Calculated properties

Crystal & Space group & Theory & Result \\
\hline
ScZr5N6 & C2/m & SevenNet-l3i5 (machine-learned potential) & volume 12.1 Å^3/atom \\
GaTi$_3$C & Pm$\bar{3}$m, cubic & PBEsol & DOS near E$_F$ (about ±0.4 eV) 0.651 states/eV per atom \\